chalcopyrite CdSiAs2 [I-42d], neutral Si vacancy, Si-rich by r2SCAN (remark: ends as As on Si's site beside a vacancy of As) → formation energy 2.31 eV
delafossite CuGaO2 [R-3m], neutral Ga vacancy, Ga-rich by r2SCAN (remark: ends as Cu on Ga's site, 4.5 Å from a vacancy of Cu) → formation energy 4.35 eV
cubic Ge3 O8 Zn2 [P4332], neutral germanium vacancy, Ge-rich by r2SCAN → formation energy 9.48 eV
rhombohedral Ni1 S6 Ti3 [R-3], neutral titanium vacancy, site 3b at 0 0 0.5, Ti-rich by r2SCAN (remark: ends as Ni on Ti's site, 4.4 Å from a vacancy of Ni) → formation energy 3.90 eV
L10 MnGa [P4/mmm], neutral Ga vacancy, Ga-rich by r2SCAN (remark: ends as Mn on Ga's site, 4.8 Å from a vacancy of Mn) → formation energy 1.44 eV
trigonal Ag1 P2 S6 Sc1 [P-31c], neutral scandium vacancy, Sc-rich by r2SCAN+rVV10 (remark: ends as Ag on Sc's site beside a vacancy of Ag) → formation energy 7.32 eV
monticellite (CaMgSiO4), neutral calcium vacancy, Ca-rich by r2SCAN (remark: ends as Mg on Ca's site beside a vacancy of Mg) → formation energy 11.02 eV